r2SCAN run on SnGeSi22 (P1, No. 1) (remark: doubtful: it includes the strain energy of another functional's geometry) finished: E_mix (ref. GeSi11 and SnSi11, both Cm) = 0.806 meV per atom